Calculated properties

[r²SCAN, against HSE06's band edges] 3R-CuAlO₂, Cd interstitial: defect's donor level, below the conduction-band bottom = 1.11 eV, defect's deepest level, from the nearer band edge = 1.72 eV
[r2SCAN] Ho2MoC2 (P42/mnm): shear modulus = 89 GPa, Young's modulus = 225 GPa
[r2SCAN] NaSr₃TaO₆ (R3̄c): volume = 14.6 Å³ per atom
[r2SCAN] double perovskite La₂ZnIrO₆: mass that the first step gives off as O2 = 1.3 %
[r2SCAN] SrCu2GeSe4 (Ama2), neutral Cu vacancy: change of the net moment by a vacancy = 0.00 μB
[r²SCAN+rVV10] TlBF₄ (Pnma): calculated least direct gap = 6.07 eV
[HSE06] In12PaSb3O28 (C2/m): volume = 12.4 Å³ per atom
[r2SCAN] V₂Fe₃Pt₃ (Pmmm): elongation of the equilibrium shape = 1.006, flatness of the equilibrium shape = 1.03, mean surface energy of the equilibrium shape = 2.14 J/m², formation energy of a 5 nm particle = -0.187 eV per atom, sphericity of the equilibrium shape = 0.93
[r²SCAN+D4] hexagonal Bi₂Ge₂Te₅ (P3̄m1), (0001) surface plane: surface energy = 0.12 J/m²
[r2SCAN] Mg₂InSbO₆ (R3), (101̄7) surface plane (remark: may be polar): surface energy = 1.62 J/m²
[r²SCAN+rVV10] LaCu2Bi2 (Cmcm), no spin: formation energy = -0.45 eV per atom
[r2SCAN] ZnNiPt₂O₆ (Cmmm): density = 9.57 g/cm³, energy above competing phases = -4 meV/atom, cohesive energy = 4.42 eV/atom
[r²SCAN+rVV10] Sb₄Se₃ (R3̄m): shear modulus = 21 GPa, Young's modulus = 54 GPa
[r²SCAN+rVV10] Sc6In2O (Fm-3m): density = 4.78 g/cm³, energy above competing phases = 25 meV/atom, cohesive energy = 4.78 eV/atom, states at Fermi level = 0.72 per eV per atom
[r²SCAN+U+rVV10] Mn₂NbS₆ (C2/m) (remark: the magnetic order is undecided): largest atomic moment = 3.69 μB, magnetisation = 0.45 T, size of the spin polarisation at Fermi level = 70 %, lead of parallel spins over the best other order = 1 meV per magnetic atom
[r²SCAN+U+rVV10] NiNb2O6 (C2/c), (110) surface: ionization energy = 8.54 eV